Calculated properties

crystal & space group & method & imaginary refractive index k of the film at 365 nm & Re(ñ) of the film at 365 nm \\
\hline
HfTi$_4$N$_4$ & C2/m & r2SCAN, with independent particles & 2.04 & 1.30 \\
Ca$_2$Fe$_7$O$_{11}$ & C2/m & r2SCAN+U with the gap of HSE06, with independent particles & 0.49 & 2.73 \\
MnTa$_4$S$_8$ & P6$_3$/mmc & r2SCAN+rVV10, with independent particles & 1.19 & 3.19 \\
Hf$_2$CuGa$_3$ & Cm & r2SCAN, with independent particles & 2.55 & 2.92 \\
Zr$_2$Se$_2$S & Fddd & r2SCAN+rVV10, with independent particles & 1.03 & 2.58 \\
Rh$_2$PrH$_7$ & Cmmm, no. 65 & r2SCAN, with independent particles & 1.53 & 2.29 \\
Sc$_3$ZrO & Cm & r2SCAN, with independent particles & 2.11 & 1.76 \\
ScV$_5$Ge$_5$ & C2/m & r2SCAN, with independent particles & 2.27 & 2.99 \\
Cd$_6$SnO$_8$ & Fm$\bar{3}$m & r2SCAN with the gap of HSE06, with independent particles & 0.31 & 2.42 \\
In$_4$C$_3$ & R$\bar{3}$m & r2SCAN, with independent particles & 2.38 & 3.38 \\
Mg7Ga & P-6m2 & r2SCAN, with independent particles & 3.42 & 0.37 \\
calcium ferrite (CaFe$_2$O$_4$) & - & r2SCAN+U with the gap of HSE06, with independent particles & 0.16 & 2.69 \\